DFT results

V_N+F near the h-BN/1L-MoS2 interface, 1.8 Å into the h-BN from interface 1 | HSE06+D3(BJ) (remark: one site in one model; includes a wider rearrangement of the stack; not checked against measurements) | binding energy (positive if bound) relative to interstitial F 3.2 Å into the h-BN (Fermi level at the VBM of monolayer MoS2): 5.20 eV | binding energy (positive if bound) relative to interstitial F 3.2 Å into the h-BN (Fermi level at mid-gap of monolayer MoS2): 3.37 eV